{"formula": "potassium uranium oxide (K2UO4)", "sg": "I4/mmm, #139", "case": "strontium at the potassium position", "xc": "HSE", "transition level above valence band (+1/0) [eV]": 3.15, "transition level below conduction band (+1/0) [eV]": 0.77}
{"formula": "cubic In2O3", "case": "oxygen vacancy adjacent to tin at the indium position", "xc": "PBE0", "transition level above valence band (+3/+1) [eV]": 2.51}